Simulation summary

When an interstitial F atom paired with an interstitial H atom (F_i–H_i) in bixbyite diindium trioxide (charge 0, atom: F with 3 In at 2.14 to 2.43 Å and 5 O at 2.45 to 2.72 Å, part of the defect) is calculated with r²SCAN, the ground-state partial charge on fluorine from Bader analysis is -0.80 e.

When an ordered monolayer of the phosphonic acid C18H39O3P (R-PO(OH)2 → RPO3H* + ½ H2, R = octadecyl) on bare (100)-oriented copper surface (3.94 molecules/nm², 1 per cell) is calculated with BEEF-vdW on rev-vdW-DF2 geometries (remark: this kind of calculation missed its lab check; such changes were mostly too negative), the overlayer-induced change in work function ΔW is -1.28 eV.

When a recoiling Si atom in Si (Fd-3m) (bonded to 4 Si, 144-atom cell at 0 K, kicked about 3° off [111], 3° from pointing at a bonded neighbour, on a line that passes 0.1 Å from the Si atom 2.4 Å ahead, one trajectory after a recoil of 13.1 eV) is calculated with r2SCAN molecular dynamics, the PE at 3.58 fs, referenced to the perfect lattice is 1.06 eV, the PE at 4.82 fs, referenced to the perfect lattice is 2.06 eV, the PE at 7.51 fs, referenced to the perfect lattice is 5.26 eV, the PE at 11.07 fs, referenced to the perfect lattice is 7.93 eV, the PE at 16.54 fs, referenced to the perfect lattice is 4.10 eV and the PE at 25.19 fs, referenced to the perfect lattice is 3.59 eV.

When the gas-phase reaction GaMe2(O2CH) → GaHMe2 + CO2 is calculated with transition-state theory on PBE0-D3(BJ) (remark: not checked against measurements), the log10 of the first-order rate coefficient at the high-pressure limit, in s⁻¹, at 200 °C is -2.2, the log10 of the first-order rate coefficient at the high-pressure limit, in s⁻¹, at 300 °C is 0.5 and the log10 of the first-order rate coefficient at the high-pressure limit, in s⁻¹, at 400 °C is 2.5.

When fcc Rh(111) / ≈10 Å melt-quenched a-W2C / fcc Rh(111) (lowest-energy configuration among 3 small samples, ordered bottom → top, parallel close-packed directions, leads aligned to each other) is calculated with PBEsol + Landauer transport (remark: the same calculation in r2SCAN missed its lab check on sharp joins of pure metals; a learned potential made the glass), the ASR (area-specific resistance) is 2.37 fΩ m², the mean reflection coefficient for electrons is 83.9 % and the Landauer conductance per unit area is 0.3535 ×10¹⁵ S/m².

We ran HSE06 + transition-state theory with a kT/h prefactor on regular network Ga-O bond near the interface of a-InGa3Zn2O8 with an a-HfO2 overlayer (1.6 Å into the amorphous InGa3Zn2O8 from interface 2, total charge 0, reaction: among the atoms of Ga-O + H2, a step that breaks Ga-O, In-O, In-O, Hf-O, Hf-H and H-H and forms In-H, O-Hf and O-H) (remark: one path at one site in one model; a more direct path may be much lower; the reactants have a lower arrangement; not checked against measurements) and found that its log₁₀ of the forward reaction rate (s⁻¹) including zero-point energy at 125 °C is 0.1 and its log₁₀ of the forward reaction rate (s⁻¹) including zero-point energy at 400 °C is 5.6.

When the etch step *GaCl + *N + HF(g) + H2O(g) → *GaCl-F + *N-H + H2O(g) (HF splitting its H-F bond over GaCl and N, with H2O as the proton's relay) on GaN(0001), with three Cl for every four top Ga atoms (at a site where one N atom starts bonded to Ga at 1.93, Ga at 1.94, Ga at 1.95, Ga at 1.98 Å, 1.05 nm² cell) is calculated with rev-vdW-DF2//r2SCAN+rVV10 (remark: not checked against measurements; other bonds change too; the polar slab has an unscreened field), the total binding energy of the two co-adsorbed molecules before reaction (negative if bound) is -0.97 eV.

We ran LAK on r2SCAN geometries on an O atom (bonded to 1 In, 1 Ga and 1 Zn; 2.31 Å from the defect) at an O vacancy (charge +2; the missing O was bonded to 2 Ga and 2 Zn; nearest metals Zn at 1.8 Å, Zn at 2.5 Å, Ga at 2.5 Å, Ga at 2.6 Å and Zn at 3.5 Å) in amorphous InGaZnO4 of low density (5.24 g/cm³) (remark: such values missed their lab check; a learned potential made the glass; includes a lasting rearrangement of the glass) and found that its ¹⁷O quadrupole coupling constant (C_Q) is 5.70 MHz.

When Mo growth on Mo(110) by thermal ALD with alternating pulses of Mo(acac)3 and N2H4 (doses: 10 Pa for 2 s then 100 Pa for 10 s, with 5 s purges, acac: acetylacetonate) is calculated with a mean-field microkinetic model on optB88-vdW//rev-vdW-DF2 (worse than guessing on published processes) (remark: this model missed its lab check; the precursor already loosens a ligand as it lands; the model has no sink for the precursor's carbon, so any that stays limits growth; saturation is unsure, as dense layers rebuild the surface; no growth of Mo, with solid MoN favoured; that may be false, as this functional puts deposition too far uphill; not yet steady), the net growth per cycle of molybdenum at a deposition temperature of 100 °C is 0.00 atoms/nm².

We ran ωB97X-D3(BJ) on gaseous TiCl2(OH)⁻ (triplet, anion of: dichloro(hydroxo)titanium) (remark: a structure keeps a stray imaginary mode) and found that its ZPE is 0.354 eV and its harmonic wavenumber of the highest-frequency mode is 4037 cm^-1.

When the gas-phase reaction Mn2(CO)10 → 2 Mn(CO)5 is calculated with a collision-limit estimate on ωB97M-V//PBE0-D3(BJ) (remark: not checked against measurements; unsure, as CCSD(T) disagrees; the dimer is a loose pair), the log10 of the upper limit to the high-pressure-limit rate constant (s⁻¹) at 200 °C is 3.5, the log10 of the upper limit to the high-pressure-limit rate constant (s⁻¹) at 300 °C is 6.5 and the log10 of the upper limit to the high-pressure-limit rate constant (s⁻¹) at 400 °C is 8.7.

We ran transition-state theory on HSE06-D3(BJ)//r2SCAN+rVV10 on MoO2Cl2 adsorbed on a full inhibitor layer of aniline (bound by aniline + OH* → C6H6N* + H2O; 3.4 per nm²), less one molecule per cell, on amorphous SiO2 surface with an OH density of 4.1 nm⁻² (in-plane cell area 1.45 nm², pressure of the gas 10 Pa) (remark: not checked against measurements; one patch of a glass that a learned potential made; the slab has a lower form; with estimated vibrations) and found that its log10 of the fractional coverage of physisorbed or chemisorbed intact molecules in equilibrium with the gas at 400 °C, not counting reactions is -8.2.

When an interstitial Mg atom (Mg_i) in ferroelectric orthorhombic hafnium(IV) oxide is calculated with HSE (remark: the carriers may be the host's own; a lower state may be missing; the host's gap may be too narrow; this method missed its lab check), the (2+/0) defect level above the top of the valence band is 5.00 eV and the (2+/0) defect level below the bottom of the conduction band is 1.07 eV.

We ran transition-state theory on rev-vdW-DF2//r2SCAN+rVV10 (no better than guessing on published processes) on the initial uptake of MoCl5 after the inhibitor benzotriazole (100 Pa; a full layer wherever it stays) on Mo(110) (clean) vs. a-SiO2 (4.1 OH nm⁻²) (gas-phase precursor at a pressure of 10 Pa) (remark: this method missed its lab check on sticking probabilities; first steps on ideal surfaces, not a film's selectivity; one patch of a glass that a learned potential made; the slab has a lower form; this approach missed its lab check on selectivity; uptake on Mo(110) may be too high; uptake on SiO2 may be too low) and found that its log10 of the ratio of the uptake rate on Mo(110) to that on SiO2 at 250 °C is 5.7 and its log10 of the ratio of the uptake rate on Mo(110) to that on SiO2 at 400 °C is 5.5.

We ran HISS on Cl on S's site near the interface of amorphous HfO2 on monolayer MoS2 (1.3 Å from interface 1 in monolayer MoS2) (remark: one site in one model; a metastable level in HSE06; includes a wider rearrangement of the stack; a broken-symmetry spin state; its depth differs with its charge; the same calculation in HSE06 missed its lab check) and found that its defect level (-1/-2) above the valence band edge of monolayer MoS2 is 1.38 eV.

We ran ωB97M-V//ωB97X-D3(BJ) on the gas-phase dissociation AsCl2(OtBu)⁺ → AsCl(OtBu)⁺ + Cl (remark: not checked against measurements; the ion is at best metastable) and found that its fragmentation energy at 0 K is 1.18 eV.

When the reaction AlHCl* → AlCl* + H* on Ni(111) is calculated with r2SCAN+rVV10//rev-vdW-DF2 (remark: the same calculation in rev-vdW-DF2 missed its lab check; the saddle is mainly another motion than the bond's breaking), the transition-state energy relative to the adsorbed reactant is 0.25 eV.

When the etch step (*N)2(*NH)SiCl + H2O(g) → (*N)2SiCl(OH)···*NH2 (H2O adding across the Si-N back bond (to *NH)) on β-Si3N4(0001) with 6.0 NH2 and 6.0 NH per nm² (1.50 nm² cell) is calculated with r2SCAN+rVV10 (remark: charges from the smooth valence density), the QTAIM charge of the reacting Si atom in the transition state is 3.03 e, the QTAIM charge of the reacting N atom in the transition state is -1.95 e, the QTAIM charge of the reacting O atom in the transition state is -1.43 e and the QTAIM charge of the reacting H atom in the transition state is 0.58 e.

We ran RPBE on rescaled r2SCAN geometries on a freestanding 0.84 nm thick membrane with (110) surface orientation, made of cubic rhodium aluminide (RhAl) (Pm-3m) (4 ML, T = 300 K, I ∥ [1-10]) (remark: not checked against measurements) and found that its ballistic electrical conductance per unit width with a rigid -0.2 eV shift of the Fermi level is 4.92 G₀/nm, its ballistic electrical conductance per unit width with a rigid -0.1 eV shift of the Fermi level is 4.79 G₀/nm, its ballistic electrical conductance per unit width with a rigid +0.1 eV shift of the Fermi level is 5.08 G₀/nm and its ballistic electrical conductance per unit width with a rigid +0.2 eV shift of the Fermi level is 6.03 G₀/nm.

We ran B3LYP-D4/C-PCM on the first transition state in the aqueous cleavage of the Ge-O bond of Ge(OH)3-OSiH3 (a cluster model of SiGe's oxide) by two HF (3 further explicit waters, etchant at 1 mol/L, its parts already together, associative path; at this point: Ge-F forms and H transfer) and found that its d(Ge–O) for the bond to the leaving group is 1.792 Å, its imaginary frequency magnitude is 116 cm^-1, its internuclear distance of the nascent Ge–F bond is 2.440 Å and its attack angle relative to the bond to the leaving group is 176 deg.

When the reaction BHI2⁺(g, rearranged) → BI2(g) + H⁺(g) is calculated with ωB97M-V//ωB97X-D3(BJ) (remark: not checked against measurements), the fragmentation energy at 0 K is 8.39 eV.

When orthorhombic SrAg (Pnma) (r2SCAN-relaxed structure, b < c < a) is calculated with LAK, the G/A (ballistic) across (111) is 0.347 ×10¹⁵ S/m².

When Ge-site Fe (Fe_Ge) in α-quartz germanium(IV) oxide (P3_121) (optimal growth conditions for doping, Fe at -2.59 eV and Ge at -3.08 eV on a chemical-potential scale where the pure elements are 0) is calculated with r2SCAN with HSE06 band edges (remark: not checked against measurements), the formation energy in the +2 charge state with the Fermi level at the valence band maximum is -0.40 eV, the formation energy in the +1 charge state with the Fermi level at the valence band maximum is 0.10 eV, the formation energy in the 0 charge state with the Fermi level at the valence band maximum is 1.77 eV, the formation energy in the -1 charge state with the Fermi level at the valence band maximum is 4.69 eV and the ΔH_f (E_F = E_VBM + E_g/2) is 1.77 eV.

We ran r2SCAN on PBEsol geometries on randomly distributed substitutional Si on Ti sites in orthorhombic titanium disilicide (TiSi2) (Cmcm) (18% of Ti sites, equivalent to 6.1 per 100 total lattice sites) (remark: many defects may have changed form on relaxing) and found that its approximate percentage of the projected density of states at E_F on Ti atoms is 73 % and its approximate percentage of the projected density of states at E_F on Si atoms is 27 %.